Task: estimate the r2SCAN result for cubic TiP2O7 [Pa-3].
Answer: strongest infrared line wavenumber 1072 cm^-1, absolute infrared intensity of the most intense band 8725 km/mol, total infrared intensity 18205 km/mol and maximum polar LO phonon wavenumber 1285 cm^-1

Q: What does r2SCAN give for tetragonal CuInGeS4 [I-4]?
A: The strongest infrared line wavenumber is 304 cm^-1, the absolute infrared intensity of the most intense band is 650 km/mol, the total infrared intensity is 1772 km/mol and the maximum polar LO phonon wavenumber is 397 cm^-1.

Q: What does r2SCAN and PBEsol+U give for triclinic Ag2NiGeS4 [P1]?
A: The strongest infrared line wavenumber is 369 cm^-1, the absolute infrared intensity of the most intense band is 361 km/mol, the total infrared intensity is 1732 km/mol and the maximum polar LO phonon wavenumber is 386 cm^-1.

Q: What does r2SCAN give for monoclinic Y2MoO6?
A: The strongest infrared line wavenumber is 714 cm^-1, the absolute infrared intensity of the most intense band is 1101 km/mol, the total infrared intensity is 8679 km/mol and the maximum polar LO phonon wavenumber is 880 cm^-1.

Task: estimate the r2SCAN result for Ba5Ga6O14 [Cmc21].
Answer: strongest infrared line wavenumber 587 cm^-1, absolute infrared intensity of the most intense band 1745 km/mol, total infrared intensity 14339 km/mol and maximum polar LO phonon wavenumber 755 cm^-1

Q: What does r2SCAN give for AgZn2AlO4 [I-42m]?
A: The strongest infrared line wavenumber is 466 cm^-1, the absolute infrared intensity of the most intense band is 1295 km/mol, the total infrared intensity is 4223 km/mol and the maximum polar LO phonon wavenumber is 795 cm^-1.

Q: What does r2SCAN give for Sr3P3N7 [P2/c]?
A: The strongest infrared line wavenumber is 917 cm^-1, the absolute infrared intensity of the most intense band is 2913 km/mol, the total infrared intensity is 14833 km/mol and the maximum polar LO phonon wavenumber is 1169 cm^-1.

Q: What does r2SCAN give for monoclinic RbBa2(N3)5 [P2/c]?
A: The strongest infrared line wavenumber is 2156 cm^-1, the absolute infrared intensity of the most intense band is 3463 km/mol, the total infrared intensity is 11735 km/mol and the maximum polar LO phonon wavenumber is 2208 cm^-1.

Task: estimate the r2SCAN result for monoclinic barium niobium nitride (Ba2NbN3) [C2/c].
Answer: strongest infrared line wavenumber 678 cm^-1, absolute infrared intensity of the most intense band 1992 km/mol, total infrared intensity 7784 km/mol and maximum polar LO phonon wavenumber 900 cm^-1

Q: What does r2SCAN give for Ca2GaNbO6 [C2/m]?
A: The strongest infrared line wavenumber is 264 cm^-1, the absolute infrared intensity of the most intense band is 1810 km/mol, the total infrared intensity is 11681 km/mol and the maximum polar LO phonon wavenumber is 788 cm^-1.

Task: estimate the PBEsol+U result for rhombohedral BaNi2(PO4)2 [R-3].
Answer: strongest infrared line wavenumber 921 cm^-1, absolute infrared intensity of the most intense band 3947 km/mol, total infrared intensity 8350 km/mol and maximum polar LO phonon wavenumber 1136 cm^-1

Q: What does r2SCAN and HSE06 give for trigonal lanthanum aluminum iridium oxide (LaAlIrO6) [P-31c]?
A: The strongest infrared line wavenumber is 504 cm^-1, the absolute infrared intensity of the most intense band is 4081 km/mol, the total infrared intensity is 9685 km/mol and the maximum polar LO phonon wavenumber is 752 cm^-1.

Q: What does r2SCAN give for tetragonal rubidium strontium vanadium oxide (Rb2SrV4O12) [P4/nbm]?
A: The strongest infrared line wavenumber is 838 cm^-1, the absolute infrared intensity of the most intense band is 8696 km/mol, the total infrared intensity is 14262 km/mol and the maximum polar LO phonon wavenumber is 1026 cm^-1.

Q: What does r2SCAN give for orthorhombic thallium titanium oxide (Tl2TiO3) [Pnma]?
A: The strongest infrared line wavenumber is 623 cm^-1, the absolute infrared intensity of the most intense band is 1582 km/mol, the total infrared intensity is 6170 km/mol and the maximum polar LO phonon wavenumber is 771 cm^-1.

Task: estimate the r2SCAN result for Zn2GaO2N [Cmc21].
Answer: strongest infrared line wavenumber 370 cm^-1, absolute infrared intensity of the most intense band 842 km/mol, total infrared intensity 3715 km/mol and maximum polar LO phonon wavenumber 739 cm^-1

Task: estimate the r2SCAN+rVV10 and r2SCAN result for tetragonal magnesium cadmium sulfide (MgCd4S5) [I-4].
Answer: strongest infrared line wavenumber 249 cm^-1, absolute infrared intensity of the most intense band 1238 km/mol, total infrared intensity 2936 km/mol and maximum polar LO phonon wavenumber 369 cm^-1

Task: estimate the r2SCAN+U and HSE06 result for triclinic KNaMnSi4O10 [P-1].
Answer: strongest infrared line wavenumber 984 cm^-1, absolute infrared intensity of the most intense band 1731 km/mol, total infrared intensity 10714 km/mol and maximum polar LO phonon wavenumber 1181 cm^-1

Task: estimate the r2SCAN result for monazite-type CaSO4.
Answer: strongest infrared line wavenumber 1123 cm^-1, absolute infrared intensity of the most intense band 786 km/mol, total infrared intensity 3637 km/mol and maximum polar LO phonon wavenumber 1254 cm^-1

Task: estimate the r2SCAN result for monoclinic CaH2P4O12 [P2_1/c].
Answer: strongest infrared line wavenumber 2794 cm^-1, absolute infrared intensity of the most intense band 6016 km/mol, total infrared intensity 19916 km/mol and maximum polar LO phonon wavenumber 2891 cm^-1

Q: What does r2SCAN+rVV10 and r2SCAN give for rhombohedral thallium lutetium telluride (TlLuTe2) [R-3m]?
A: The strongest infrared line wavenumber is 107 cm^-1, the absolute infrared intensity of the most intense band is 476 km/mol, the total infrared intensity is 726 km/mol and the maximum polar LO phonon wavenumber is 160 cm^-1.

Q: What does r2SCAN give for gamma-Y2Si2O7 [P21/c]?
A: The strongest infrared line wavenumber is 910 cm^-1, the absolute infrared intensity of the most intense band is 2130 km/mol, the total infrared intensity is 9408 km/mol and the maximum polar LO phonon wavenumber is 1151 cm^-1.

Q: What does r2SCAN+U and HSE06 give for monoclinic sodium chromium fluoride (Na2CrF4) [P2_1/c]?
A: The strongest infrared line wavenumber is 448 cm^-1, the absolute infrared intensity of the most intense band is 282 km/mol, the total infrared intensity is 1224 km/mol and the maximum polar LO phonon wavenumber is 554 cm^-1.

Q: What does r2SCAN+rVV10 and r2SCAN give for 3R-MoSe2?
A: The strongest infrared line wavenumber is 287 cm^-1, the absolute infrared intensity of the most intense band is 83.2 km/mol, the total infrared intensity is 93.6 km/mol and the maximum polar LO phonon wavenumber is 354 cm^-1.

Q: What does r2SCAN give for monoclinic BeGeAsP [Cc]?
A: The strongest infrared line wavenumber is 589 cm^-1, the absolute infrared intensity of the most intense band is 190 km/mol, the total infrared intensity is 789 km/mol and the maximum polar LO phonon wavenumber is 600 cm^-1.

Q: What does r2SCAN+rVV10 and r2SCAN give for orthorhombic AgAlTeSe [I2_12_12_1]?
A: The strongest infrared line wavenumber is 336 cm^-1, the absolute infrared intensity of the most intense band is 298 km/mol, the total infrared intensity is 958 km/mol and the maximum polar LO phonon wavenumber is 368 cm^-1.

Q: What does r2SCAN give for FeSi4P4 [P1]?
A: The strongest infrared line wavenumber is 321 cm^-1, the absolute infrared intensity of the most intense band is 540 km/mol, the total infrared intensity is 3907 km/mol and the maximum polar LO phonon wavenumber is 531 cm^-1.

Q: What does r2SCAN give for tetragonal Cu2HgSiS4 [I-42m]?
A: The strongest infrared line wavenumber is 471 cm^-1, the absolute infrared intensity of the most intense band is 1449 km/mol, the total infrared intensity is 2589 km/mol and the maximum polar LO phonon wavenumber is 521 cm^-1.

Q: What does r2SCAN+rVV10 and r2SCAN give for tetragonal potassium platinum bromide (K2PtBr4) [P4/mmm]?
A: The strongest infrared line wavenumber is 80 cm^-1, the absolute infrared intensity of the most intense band is 92.0 km/mol, the total infrared intensity is 322 km/mol and the maximum polar LO phonon wavenumber is 233 cm^-1.

Q: What does r2SCAN+rVV10 and r2SCAN give for monoclinic K3SiTe3 [C2/m]?
A: The strongest infrared line wavenumber is 351 cm^-1, the absolute infrared intensity of the most intense band is 180 km/mol, the total infrared intensity is 857 km/mol and the maximum polar LO phonon wavenumber is 363 cm^-1.

Q: What does r2SCAN give for orthorhombic Sr2Pb intermetallic [Pnma]?
A: The strongest infrared line wavenumber is 77 cm^-1, the absolute infrared intensity of the most intense band is 135 km/mol, the total infrared intensity is 418 km/mol and the maximum polar LO phonon wavenumber is 126 cm^-1.

Task: estimate the r2SCAN result for orthorhombic Na3MoO4F [Pnma].
Answer: strongest infrared line wavenumber 823 cm^-1, absolute infrared intensity of the most intense band 665 km/mol, total infrared intensity 2929 km/mol and maximum polar LO phonon wavenumber 935 cm^-1

Q: What does r2SCAN give for monoclinic strontium aluminum nitride (Sr3Al2N4) [C2/c]?
A: The strongest infrared line wavenumber is 500 cm^-1, the absolute infrared intensity of the most intense band is 1374 km/mol, the total infrared intensity is 9147 km/mol and the maximum polar LO phonon wavenumber is 741 cm^-1.